First-principles data

Q: What does r²SCAN give for F diffusion along the Σ11 (113)[1-10] symmetric tilt grain boundary in fcc Rh (remark: this method missed its lab check)?
A: The relative energy of substitutional F, referenced to the most stable F state there is 0.00 eV, the ΔE(F_Rh–V_Rh) vs. the lowest-energy F configuration there is 0.85 eV and the interstitial fluorine energy relative to the most stable fluorine state there is 1.22 eV.